{"formula": "amorphous HfO2 with 6.7 OH per nm², then modified (added HF: 1.7 per nm²)", "case": "recoil ejection of HfF(OH) from the surface, simulated at 0 K in a 1.19 nm² cell, one trajectory: HfF(OH) (4 Hf-O bonds to the surface, Hf 2.06 Å below the highest atom) kicked as a whole along the outward normal with 10.69 eV, the departing fragment being the kicked atoms plus any ligands held on them, less any that have broken away", "xc": "r2SCAN molecular dynamics", "remark": "may be off, as the trajectory didn't conserve energy well; a learned potential made the glass", "inward force on the departing fragment at 264.75 fs [eV/Å]": 1.42, "inward force on the departing fragment at 343.86 fs [eV/Å]": -0.54}